DFT results

DD-r2SCAN predicts that Sn migration by the interstitial mechanism in CaF2 in Fm-3m (path: the lowest for long-range travel, charge 0) (remark: depends on the cell's size; not checked against measurements) has a diffusion energy barrier of 1.22 eV.